First-principles data

| Crystal | Case | Theory | Remark | EB(O 1s) (adsorbate-free surface E_vac = 0, calibrated to one experimental line) [eV] | ΔEB(O 1s) relative to the substrate line [eV] | O 1s core-level shift from the substrate line (final-state part only) [eV] |
|---|---|---|---|---|---|---|
| clean m-HfO2(-111) | surface O atom (bonded to W of the adsorbate; 2.7 Å above the adsorbate-free surface's top heavy atom) beside the adsorbed product of the step WF5* → WF4* + F* (earlier: WF6 dissociates at its bond to F), coverage 0.76 × 10¹⁴ cm⁻² | r2SCAN ΔSCF on r2SCAN+rVV10 geometries | its lab check passed, but had no case like this; the product may have lower forms; less sure, as electrons probably drifted into a level that the hole pulls down | 536.78 | 1.30 | 0.31 |